Computed values

When Pd$_4$Ti [I4/m, no. 87] is calculated with r2SCAN, the unscreened plasma energy of the conduction electrons is 2.78 eV, the lowest bulk plasmon energy is 8.71 eV, the total solar absorptance of an opaque surface is 36 %, the fraction of daylight transmitted by a 10-nm-thick film is 8 %, the spectral width of the hyperbolic regime is 0.00 eV and the mean imaginary part of the interband dielectric function from 800 to 2500 nm is 45.

We ran r2SCAN on Mn3Ru4Al [Pmmm] and found that its unscreened plasma energy of the conduction electrons is 4.17 eV, its smallest principal Drude plasma energy ħω_p is 3.40 eV, its lowest bulk plasmon energy is 15.50 eV, its total solar absorptance of an opaque surface is 38 %, its fraction of daylight transmitted by a 10-nm-thick film is 17 % and its spectral width of the hyperbolic regime is 0.00 eV.

We ran r2SCAN on AlMg$_2$ [P$\bar{6}$2m, no. 189] and found that its unscreened plasma energy of the conduction electrons is 6.99 eV, its smallest principal Drude plasma energy ħω_p is 6.62 eV, its lowest bulk plasmon energy is 12.48 eV, its LSPR quality factor −ε′/ε″ (λ = 633 nm) is 1.4, its total solar absorptance of an opaque surface is 18 % and its fraction of daylight transmitted by a 10-nm-thick film is 13 %.

When PdW$_2$Ta$_3$ [P4/mmm, no. 123] is calculated with r2SCAN, the unscreened plasma energy of the conduction electrons is 4.50 eV, the smallest principal Drude plasma energy ħω_p is 4.43 eV, the lowest bulk plasmon energy is 22.70 eV, the LSPR quality factor −ε′/ε″ (λ = 633 nm) is 0.11, the total solar absorptance of an opaque surface is 38 % and the fraction of daylight transmitted by a 10-nm-thick film is 15 %.

We ran r2SCAN on B2 VRu [Pm-3m] and found that its unscreened plasma energy of the conduction electrons is 6.75 eV, its lowest bulk plasmon energy is 10.88 eV, its total solar absorptance of an opaque surface is 37 %, its fraction of daylight transmitted by a 10-nm-thick film is 13 % and its mean imaginary part of the interband dielectric function from 800 to 2500 nm is 27.

We ran r2SCAN+rVV10 on La$_4$GeBiTe$_2$ [P2/m, no. 10] and found that its unscreened plasma energy of the conduction electrons is 3.03 eV, its smallest principal Drude plasma energy ħω_p is 2.96 eV, its lowest bulk plasmon energy is 0.83 eV, its transparency window width above the plasmon energy is 0.14 eV, its total solar absorptance of an opaque surface is 65 % and its fraction of daylight transmitted by a 10-nm-thick film is 45 %.

We ran r2SCAN on ZnZr$_6$Mg [Pm$\bar{3}$, no. 200] and found that its unscreened plasma energy of the conduction electrons is 3.32 eV, its lowest bulk plasmon energy is 15.64 eV, its LSPR quality factor −ε′/ε″ (λ = 633 nm) is 0.53, its total solar absorptance of an opaque surface is 32 %, its fraction of daylight transmitted by a 10-nm-thick film is 20 % and its mean imaginary part of the interband dielectric function from 800 to 2500 nm is 59.

We ran r2SCAN on IrLaCaGe$_2$ [C2/m, no. 12] and found that its unscreened plasma energy of the conduction electrons is 3.07 eV, its smallest principal Drude plasma energy ħω_p is 1.65 eV, its lowest bulk plasmon energy is 14.34 eV, its total solar absorptance of an opaque surface is 51 %, its fraction of daylight transmitted by a 10-nm-thick film is 30 % and its spectral width of the hyperbolic regime is 0.00 eV.

We ran r2SCAN on La2ScAg3 [P4/mmm] and found that its unscreened plasma energy of the conduction electrons is 4.46 eV, its smallest principal Drude plasma energy ħω_p is 3.56 eV, its lowest bulk plasmon energy is 10.80 eV, its LSPR quality factor −ε′/ε″ (λ = 633 nm) is 0.38, its total solar absorptance of an opaque surface is 39 % and its fraction of daylight transmitted by a 10-nm-thick film is 36 %.

When Al$_4$Pd$_3$Ir [P4/mmm, no. 123] is calculated with r2SCAN, the unscreened plasma energy of the conduction electrons is 6.45 eV, the smallest principal Drude plasma energy ħω_p is 6.34 eV, the lowest bulk plasmon energy is 19.25 eV, the LSPR quality factor −ε′/ε″ (λ = 633 nm) is 0.88, the total solar absorptance of an opaque surface is 35 % and the fraction of daylight transmitted by a 10-nm-thick film is 54 %.

When RhMg$_{11}$Ca [C2/m, no. 12] is calculated with r2SCAN, the unscreened plasma energy of the conduction electrons is 4.35 eV, the smallest principal Drude plasma energy ħω_p is 4.04 eV, the lowest bulk plasmon energy is 10.87 eV, the LSPR quality factor −ε′/ε″ (λ = 633 nm) is 1.1, the total solar absorptance of an opaque surface is 23 % and the fraction of daylight transmitted by a 10-nm-thick film is 27 %.

We ran r2SCAN on MnW$_2$VB$_4$ [Pmm2, no. 25] and found that its unscreened plasma energy of the conduction electrons is 4.32 eV, its smallest principal Drude plasma energy ħω_p is 3.85 eV, its total solar absorptance of an opaque surface is 41 %, its fraction of daylight transmitted by a 10-nm-thick film is 21 %, its spectral width of the hyperbolic regime is 0.00 eV and its mean imaginary part of the interband dielectric function from 800 to 2500 nm is 40.

When ZnMoZr$_2$ [P4/mmm, no. 123] is calculated with r2SCAN, the unscreened plasma energy of the conduction electrons is 4.85 eV, the smallest principal Drude plasma energy ħω_p is 4.21 eV, the lowest bulk plasmon energy is 17.35 eV, the total solar absorptance of an opaque surface is 43 %, the fraction of daylight transmitted by a 10-nm-thick film is 24 % and the spectral width of the hyperbolic regime is 0.00 eV.

When GaAgPd$_4$ [Cmmm, no. 65] is calculated with r2SCAN, the unscreened plasma energy of the conduction electrons is 5.55 eV, the smallest principal Drude plasma energy ħω_p is 4.80 eV, the LSPR quality factor −ε′/ε″ (λ = 633 nm) is 0.57, the total solar absorptance of an opaque surface is 34 %, the fraction of daylight transmitted by a 10-nm-thick film is 31 % and the spectral width of the hyperbolic regime is 0.00 eV.

When Y4PdPt2 [R-3m] is calculated with r2SCAN, the unscreened plasma energy of the conduction electrons is 3.96 eV, the smallest principal Drude plasma energy ħω_p is 3.70 eV, the lowest bulk plasmon energy is 11.89 eV, the LSPR quality factor −ε′/ε″ (λ = 633 nm) is 0.61, the total solar absorptance of an opaque surface is 44 % and the fraction of daylight transmitted by a 10-nm-thick film is 48 %.

When RuW$_2$Ta$_2$ [I4/mmm, no. 139] is calculated with r2SCAN, the unscreened plasma energy of the conduction electrons is 4.77 eV, the smallest principal Drude plasma energy ħω_p is 4.29 eV, the lowest bulk plasmon energy is 15.83 eV, the total solar absorptance of an opaque surface is 40 %, the fraction of daylight transmitted by a 10-nm-thick film is 14 % and the spectral width of the hyperbolic regime is 0.00 eV.

We ran r2SCAN on TlPtH$_4$ [C2/c, no. 15] and found that its unscreened plasma energy of the conduction electrons is 1.81 eV, its smallest principal Drude plasma energy ħω_p is 0.74 eV, its total solar absorptance of an opaque surface is 70 %, its fraction of daylight transmitted by a 10-nm-thick film is 71 %, its spectral width of the hyperbolic regime is 0.98 eV and its mean imaginary part of the interband dielectric function from 800 to 2500 nm is 4.4.

When Nb2V3Ge [P63/mmc] is calculated with r2SCAN, the unscreened plasma energy of the conduction electrons is 3.49 eV, the smallest principal Drude plasma energy ħω_p is 3.18 eV, the lowest bulk plasmon energy is 9.83 eV, the LSPR quality factor −ε′/ε″ (λ = 633 nm) is 0.13, the total solar absorptance of an opaque surface is 38 % and the fraction of daylight transmitted by a 10-nm-thick film is 18 %.

When AlCuLa [C2/m, no. 12] is calculated with r2SCAN, the unscreened plasma energy of the conduction electrons is 3.66 eV, the smallest principal Drude plasma energy ħω_p is 3.38 eV, the lowest bulk plasmon energy is 12.39 eV, the LSPR quality factor −ε′/ε″ (λ = 633 nm) is 0.17, the total solar absorptance of an opaque surface is 41 % and the fraction of daylight transmitted by a 10-nm-thick film is 26 %.

When SnNb$_{14}$Sb [Cmmm, no. 65] is calculated with r2SCAN, the unscreened plasma energy of the conduction electrons is 4.45 eV, the smallest principal Drude plasma energy ħω_p is 3.86 eV, the lowest bulk plasmon energy is 20.27 eV, the LSPR quality factor −ε′/ε″ (λ = 633 nm) is 0.24, the total solar absorptance of an opaque surface is 36 % and the fraction of daylight transmitted by a 10-nm-thick film is 19 %.

We ran r2SCAN on ZrHfCO [R3m, no. 160] and found that its unscreened plasma energy of the conduction electrons is 5.73 eV, its smallest principal Drude plasma energy ħω_p is 3.37 eV, its lowest bulk plasmon energy is 16.95 eV, its LSPR quality factor −ε′/ε″ (λ = 633 nm) is 0.22, its total solar absorptance of an opaque surface is 33 % and its fraction of daylight transmitted by a 10-nm-thick film is 42 %.

We ran r2SCAN+rVV10 on K$_2$N$_3$ [Fdd2, no. 43] and found that its unscreened plasma energy of the conduction electrons is 2.31 eV, its smallest principal Drude plasma energy ħω_p is 0.41 eV, its lowest bulk plasmon energy is 1.64 eV, its onset of interband transitions is 5.03 eV, its transparency window width above the plasmon energy is 3.39 eV and its LSPR quality factor −ε′/ε″ (λ = 633 nm) is 0.07.

We ran r2SCAN on LaY2AlN [P4/mmm] and found that its unscreened plasma energy of the conduction electrons is 3.11 eV, its smallest principal Drude plasma energy ħω_p is 2.99 eV, its lowest bulk plasmon energy is 12.15 eV, its onset of interband transitions is 0.34 eV, its LSPR quality factor −ε′/ε″ (λ = 633 nm) is 0.12 and its total solar absorptance of an opaque surface is 49 %.

When W$_7$V [R$\bar{3}$m, no. 166] is calculated with r2SCAN, the unscreened plasma energy of the conduction electrons is 6.50 eV, the lowest bulk plasmon energy is 10.44 eV, the LSPR quality factor −ε′/ε″ (λ = 633 nm) is 0.03, the total solar absorptance of an opaque surface is 38 %, the fraction of daylight transmitted by a 10-nm-thick film is 19 % and the spectral width of the hyperbolic regime is 0.00 eV.

We ran r2SCAN on GaAu$_5$Ag$_6$ [Immm, no. 71] and found that its unscreened plasma energy of the conduction electrons is 7.62 eV, its smallest principal Drude plasma energy ħω_p is 6.94 eV, its LSPR quality factor −ε′/ε″ (λ = 633 nm) is 2.5, its total solar absorptance of an opaque surface is 17 %, its fraction of daylight transmitted by a 10-nm-thick film is 42 % and its spectral width of the hyperbolic regime is 0.00 eV.

We ran r2SCAN on WTa$_6$ [R$\bar{3}$, no. 148] and found that its unscreened plasma energy of the conduction electrons is 6.86 eV, its smallest principal Drude plasma energy ħω_p is 6.69 eV, its lowest bulk plasmon energy is 22.57 eV, its LSPR quality factor −ε′/ε″ (λ = 633 nm) is 0.10, its total solar absorptance of an opaque surface is 33 % and its fraction of daylight transmitted by a 10-nm-thick film is 34 %.

We ran r2SCAN on SnAlPt$_2$Ba [P2$_1$/m, no. 11] and found that its unscreened plasma energy of the conduction electrons is 3.96 eV, its smallest principal Drude plasma energy ħω_p is 3.33 eV, its lowest bulk plasmon energy is 11.91 eV, its LSPR quality factor −ε′/ε″ (λ = 633 nm) is 0.44, its total solar absorptance of an opaque surface is 38 % and its fraction of daylight transmitted by a 10-nm-thick film is 35 %.

When WRh5Zn4 [P4/mmm] is calculated with r2SCAN, the unscreened plasma energy of the conduction electrons is 6.08 eV, the smallest principal Drude plasma energy ħω_p is 4.77 eV, the lowest bulk plasmon energy is 20.19 eV, the LSPR quality factor −ε′/ε″ (λ = 633 nm) is 0.23, the total solar absorptance of an opaque surface is 36 % and the fraction of daylight transmitted by a 10-nm-thick film is 25 %.

We ran r2SCAN on In$_3$HfMg$_2$ [Cmmm, no. 65] and found that its unscreened plasma energy of the conduction electrons is 4.45 eV, its smallest principal Drude plasma energy ħω_p is 4.08 eV, its lowest bulk plasmon energy is 12.44 eV, its LSPR quality factor −ε′/ε″ (λ = 633 nm) is 0.10, its total solar absorptance of an opaque surface is 38 % and its fraction of daylight transmitted by a 10-nm-thick film is 15 %.

When Al$_2$Pd$_8$Ge [Immm, no. 71] is calculated with r2SCAN, the unscreened plasma energy of the conduction electrons is 4.67 eV, the smallest principal Drude plasma energy ħω_p is 4.24 eV, the LSPR quality factor −ε′/ε″ (λ = 633 nm) is 0.38, the total solar absorptance of an opaque surface is 35 %, the fraction of daylight transmitted by a 10-nm-thick film is 24 % and the spectral width of the hyperbolic regime is 0.00 eV.

When Mo$_3$V$_4$Ti [P4/mmm, no. 123] is calculated with r2SCAN, the unscreened plasma energy of the conduction electrons is 6.42 eV, the lowest bulk plasmon energy is 10.82 eV, the LSPR quality factor −ε′/ε″ (λ = 633 nm) is 0.01, the total solar absorptance of an opaque surface is 35 %, the fraction of daylight transmitted by a 10-nm-thick film is 16 % and the spectral width of the hyperbolic regime is 0.00 eV.

We ran r2SCAN on Am$_2$ThO$_6$ [P$\bar{3}$m1, no. 164] and found that its unscreened plasma energy of the conduction electrons is 1.86 eV, its smallest principal Drude plasma energy ħω_p is 0.50 eV, its lowest bulk plasmon energy is 1.05 eV, its transparency window width above the plasmon energy is 0.00 eV, its total solar absorptance of an opaque surface is 79 % and its fraction of daylight transmitted by a 10-nm-thick film is 88 %.